Computed values

Compound & Symmetry & Case & Theory & Result \\
\hline
monoclinic Ca$_{5}$P$_{8}$ (010) surface & C2/m, no. 12 & Ca-terminated, with Ca and 2 P beneath, from the bulk band edges & HSE06 & ionization potential 3.92 eV \\
alpha-GaN & - & Sn-P pair (Sn$_{Ga}$–P$_{N}$) & HSE06 & binding energy (positive if they attract) (P_N(0) + Sn_Ga(+1) → P_N–Sn_Ga(+1)) -0.12 eV \\
Sr2Ni(SeO3)3 & P-1 & (001) surface, ending in O over Se, O, O and O & r²SCAN+U & moment within spheres of topmost atoms (Ni) 1.66 μB \\
rhombohedral LiBiF$_{6}$ (0001) surface & R$\bar{3}$, no. 148 & terminated by half a layer of Li, with 3 F beneath, from the bulk band edges & HSE06 & electron affinity 5.85 eV \\